Simulation summary

1. reaction Al(N(CH3)2)3* → Al(N(CH3)2)2* + N(CH3)2* on Al/Cu-terminated η2-CuAl(001) (axes b < c < a): harmonic transition-state theory on optB88-vdW//rev-vdW-DF2 (remark: the same calculation in rev-vdW-DF2 missed its lab check on barriers) log₁₀ of the forward rate constant kf (s⁻¹) at 200 °C 4.0, log₁₀ of the forward rate constant kf (s⁻¹) at 300 °C 5.7, log₁₀ of the forward rate constant kf (s⁻¹) at 400 °C 6.9, log10 kb (s⁻¹ per site, unit coverages) at 300 °C 4.2, log10 of the reactive sticking probability at 300 °C 0.0
2. decomposition of adsorbed Mo(HCl)(NH) to adsorbed Mo(NH) and HCl over the Mo/N-terminated (001) surface of β-Mo₂N: harmonic transition-state theory on rev-vdW-DF2 (remark: this method missed its lab check on barriers) log₁₀ of the forward rate constant kf (s⁻¹) at 200 °C 8.9, log₁₀ of the forward rate constant kf (s⁻¹) at 300 °C 9.5, log₁₀ of the forward rate constant kf (s⁻¹) at 400 °C 10.0
3. IrCl(CO)₃* dissociation to Ir(CO)₃* + Cl* on CH₃/Ir(111) with 5.8 CH₃ species/nm², 1.03 nm² of surface per periodic cell: harmonic transition-state theory on r2SCAN+rVV10//rev-vdW-DF2 (remark: the same calculation in rev-vdW-DF2 missed its lab check on clean surfaces' barriers; an adsorbed state may be short-lived; no saddle, as the path falls straight to the products; may be too fast, as any rise to the separated fragments isn't counted) log₁₀ of the forward rate constant kf (s⁻¹) at 200 °C 11.0, log₁₀ of the forward rate constant kf (s⁻¹) at 300 °C 11.3, log₁₀ of the forward rate constant kf (s⁻¹) at 400 °C 11.5
4. reaction HI* → H* + I* on Ru(0001) precovered with 1.9 (EtCp) per nm², 1.59 nm² of surface per periodic cell: harmonic transition-state theory on r2SCAN+rVV10//rev-vdW-DF2 (remark: the same calculation in rev-vdW-DF2 missed its lab check on clean surfaces' barriers) log₁₀ of the forward rate constant kf (s⁻¹) at 200 °C 11.6, log₁₀ of the forward rate constant kf (s⁻¹) at 300 °C 11.8, log₁₀ of the forward rate constant kf (s⁻¹) at 400 °C 12.0, log10 kb (s⁻¹ per site, unit coverages) at 300 °C -10.2
5. H–I bond scission in adsorbed HI to give adatoms on fluorine-precovered Mo(110) (10.7 F atoms/nm²), 1.12 nm² of surface per periodic cell: harmonic transition-state theory on r2SCAN+rVV10//rev-vdW-DF2 (remark: the same calculation in rev-vdW-DF2 missed its lab check on clean surfaces' barriers; an adsorbed state may be short-lived; the layer has a lower arrangement that the search missed; the layer rearranges into a higher form than its reference, and a lower one may exist; the saddle is mainly another motion than the bond's breaking) log₁₀ of the forward rate constant kf (s⁻¹) at 200 °C 12.4, log₁₀ of the forward rate constant kf (s⁻¹) at 300 °C 12.5, log₁₀ of the forward rate constant kf (s⁻¹) at 400 °C 12.5
6. *CH₃CHCHC(CH₃)O → *CH₃CCHC(CH₃)O + *H on the Co/Si-terminated CoSi₂(110) facet: harmonic transition-state theory on optB88-vdW//rev-vdW-DF2 (remark: the same calculation in rev-vdW-DF2 missed its lab check on barriers) log₁₀ of the forward rate constant kf (s⁻¹) at 200 °C 4.1, log₁₀ of the forward rate constant kf (s⁻¹) at 300 °C 5.8, log₁₀ of the forward rate constant kf (s⁻¹) at 400 °C 6.9, log10 kb (s⁻¹ per site, unit coverages) at 300 °C 6.6, log10 of the reactive sticking probability at 300 °C 0.0
7. SiH₃N(CH₃)₂(ads) → N(CH₃)₂(ads) + SiH₃(ads) on Si-terminated WSi₂(112) (tetragonal phase) precovered with 6.4×10¹⁴ Br atoms/cm², 1.24 nm² of surface per periodic cell: harmonic transition-state theory on rev-vdW-DF2 (remark: this method missed its lab check on clean surfaces' barriers; the surface itself rearranges; the layer has a lower arrangement that the search missed; may be too fast, as any rise to the separated fragments isn't counted) log₁₀ of the forward rate constant kf (s⁻¹) at 200 °C -9.1, log₁₀ of the forward rate constant kf (s⁻¹) at 300 °C -5.8, log₁₀ of the forward rate constant kf (s⁻¹) at 400 °C -3.5
8. cleavage of Si₃H₈* into SiH₃SiHSiH₃* and H* on NiSi(111) with Ni/Si termination and 1.9 preadsorbed Cp per nm², 1.54 nm² of surface per periodic cell: harmonic transition-state theory on RPBE//rev-vdW-DF2 (remark: the saddle has no imaginary mode on a rigid slab; getting through the layer probably has a higher barrier; the reactant is unbound in this method, so this means little) log₁₀ of the forward rate constant kf (s⁻¹) at 200 °C 9.8, log₁₀ of the forward rate constant kf (s⁻¹) at 300 °C 10.1, log₁₀ of the forward rate constant kf (s⁻¹) at 400 °C 10.3